{"formula": "monoclinic In2Sr8Ge", "sg": "C2/m, #12", "xc": "r2SCAN meta-GGA", "mean Bader basin volume (Sr) [Å³]": 28.1, "mean Bader basin volume (In) [Å³]": 73.3, "mean Bader basin volume (Ge) [Å³]": 65.5}
{"formula": "Cu3Ag", "sg": "Pmmm", "xc": "r2SCAN meta-GGA", "elastic constant (C11) [GPa]": 209, "elastic constant (C12) [GPa]": 131, "elastic constant (C13) [GPa]": 96.0, "elastic constant (C22) [GPa]": 152, "elastic constant (C23) [GPa]": 138, "elastic constant (C33) [GPa]": 177}
{"formula": "YAg2F6", "sg": "Immm", "xc": "r2SCAN meta-GGA", "log moment slope with log volume": 0.11, "hydrostatic bulk modulus [GPa]": 87.7}
{"formula": "orthorhombic Pt2Sc7Se2", "sg": "Imm2, #44", "xc": "r2SCAN meta-GGA", "net moment [μB per atom]": 0.06}
{"formula": "triclinic C24H22Na2O12P4", "sg": "P-1, #2", "xc": "r²SCAN+rVV10", "electrons per atom (filled shells, O 2p)": 5.0, "band centre from the valence band top (filled shells, O 2p) [eV]": -3.62}
{"formula": "monoclinic ULa2Ba3As6", "sg": "C2/m, #12", "xc": "r²SCAN+rVV10 shifted to the HSE06 gap", "refractive index at long wavelengths": 3.40, "electronic permittivity": 11.6, "refractive index at 589 nm": 3.46, "birefringence at long wavelengths": 0.170, "birefringence at 589 nm": 0.444, "onset of direct absorption at 1 per μm [eV]": 1.15}
{"formula": "rhombohedral Ga3Co8Mn4Ge", "sg": "R-3m, #166", "xc": "r2SCAN meta-GGA", "volume [Å³ per atom]": 11.4}
{"formula": "monoclinic Y2OC2N4", "sg": "C2/c, #15", "xc": "r²SCAN with spin–orbit coupling", "valence spin splitting [meV]": 0.00, "valence spin splitting coefficient α [eV Å]": 0.00, "conduction spin splitting [meV]": 0.00, "conduction spin splitting coefficient α [eV Å]": 0.00}
{"formula": "trigonal HfP2O6F2", "sg": "P-3m1, #164", "xc": "r²SCAN+rVV10", "gap slope with pressure [meV/GPa]": -33.5, "theoretical gap slope with log volume [eV]": 0.59, "theoretical least direct gap slope with log volume [eV]": 0.59, "hydrostatic bulk modulus [GPa]": 17.6}
{"formula": "CaRh2TeO6", "sg": "R3", "xc": "r2SCAN meta-GGA", "mean Bader charge (Ca) [e]": 1.63, "mean Bader charge (Rh) [e]": 1.33, "mean Bader charge (Te) [e]": 2.34, "mean Bader charge (O) [e]": -1.10}
{"formula": "orthorhombic InBaF5", "sg": "Immm, #71", "xc": "r2SCAN meta-GGA", "gap slope with pressure [meV/GPa]": 35.2, "theoretical gap slope with log volume [eV]": -1.98, "theoretical least direct gap slope with log volume [eV]": -4.62, "hydrostatic bulk modulus [GPa]": 56.1}
{"formula": "cubic perovskite Rh3ScB", "xc": "r2SCAN meta-GGA", "electrons per atom (filled shells, Sc 3d)": 1.6, "band centre from the Fermi level (filled shells, Sc 3d) [eV]": -2.41, "electrons per atom (filled shells, Rh 4d)": 8.3, "band centre from the Fermi level (filled shells, Rh 4d) [eV]": -2.76, "electrons per atom (filled shells, B 2p)": 2.4, "band centre from the Fermi level (filled shells, B 2p) [eV]": -4.63}
{"formula": "monoclinic ZnPdY", "sg": "C2/m, #12", "xc": "r2SCAN meta-GGA", "interband ε2 (3 eV)": 8.4, "interband ε2 (5 eV)": 5.0}
{"formula": "orthorhombic GaPd2Sc2", "sg": "Immm, #71", "xc": "r2SCAN meta-GGA", "reflectance (450 nm) [%]": 39, "reflectance (550 nm) [%]": 44, "reflectance (633 nm) [%]": 54, "reflectance (650 nm) [%]": 55}
{"formula": "orthorhombic AuPtRb2O4", "sg": "Amm2, #38", "xc": "r2SCAN meta-GGA", "theoretical band gap [eV]": 0.49}
{"formula": "cubic AlZnMgY", "sg": "F-43m, #216", "xc": "r2SCAN meta-GGA", "mean Bader basin volume (Y) [Å³]": 17.1, "mean Bader basin volume (Mg) [Å³]": 6.7, "mean Bader basin volume (Zn) [Å³]": 26.1, "mean Bader basin volume (Al) [Å³]": 31.5}